Computed values

At the DFT-HSE06 level, CuIn2AsSe2 (space group I-4m2) shows a computed band gap of 0.52 eV.

According to DFT-r2SCAN, HfZrTiZn (space group P4mm) has an elastic stiffness C11 of 173 GPa, an elastic stiffness C12 of 59.4 GPa, an elastic stiffness C13 of 91.0 GPa, an elastic stiffness C33 of 137 GPa, an elastic stiffness C44 of 83.0 GPa and an elastic stiffness C66 of 47.1 GPa.

According to DFT-r2SCAN, La2PtAg3 (space group Pmm2) has a width of the energy range where the principal components of Re ε differ in sign of 0.00 eV and an average imaginary part of the interband relative permittivity (800–2500 nm) of 36.

According to r2SCAN+rVV10, Ho6FeSb2 (space group P-62m) (remark: 4f levels left out) has a density of states at the Fermi level with spin-orbit coupling of 0.70 per eV per atom.

According to r2SCAN+rVV10, C12H12CoN4O4 (space group C2/c) has an atomic volume of 9.5 Å³ per atom.

According to DFT-r2SCAN, CaZn2WN4 (space group Pmn21) has a slope of Eg versus pressure of 17.2 meV/GPa, a computed volume deformation potential of the band gap aV of -2.20 eV, a computed change in the smallest direct energy gap per unit volumetric strain of -0.76 eV and a modulus of hydrostatic compression of 128 GPa.

According to r2SCAN+rVV10, RbNa2BS3 (space group Pmmn) has an electron DOS effective mass of 3.2 m_0, an electron effective density of states (Nc) at 300 K of 1.5e+20 cm⁻³, an energy of the next conduction band above the lowest one of 0.00 eV, a mh* of 1.2 m_0, a mdh* of 1.6 m_0 and an effective density of states for holes at T = 300 K of 5.1e+19 cm⁻³.

At the DFT-r2SCAN level, Ba2Au3Al (space group Pmm2) shows a lightness (L*) of 74, an a* coordinate in CIELAB color space of 1, a CIELAB b* of 4 and a CIELAB chroma C* of 4.

At the DFT-r2SCAN level, HfV6Ge6 (space group P6/mmm) shows a Hf 5d orbital occupancy per atom of 3.1, an EF-referenced center of mass of the occupied Hf 5d partial DOS of -2.69 eV, a V 3d orbital occupancy per atom of 4.0, an EF-referenced center of mass of the occupied V 3d partial DOS of -1.98 eV, a Ge 4s orbital occupancy per atom of 1.4 and an EF-referenced center of mass of the occupied Ge 4s partial DOS of -9.11 eV.

At the DFT-r2SCAN level, BaNd2CoS5 (space group I4/mcm) shows an electron eff. mass (ab plane) of 2.4 m_0 and an electron effective mass along c of 1.9 m_0.

According to r2SCAN+rVV10, MnHfTe4 (space group P2/m) has a Mn 3d orbital occupancy per atom of 5.5, an EF-referenced center of mass of the occupied Mn 3d partial DOS of -3.43 eV, a Hf 5d orbital occupancy per atom of 2.8, a Te 5s orbital occupancy per atom of 1.8, an EF-referenced center of mass of the occupied Te 5s partial DOS of -11.11 eV and a Te 5p orbital occupancy per atom of 4.4.

At the DFT-r2SCAN level, Y2NiRhAl (space group Imm2) shows an atomic volume of 19.4 Å³ per atom.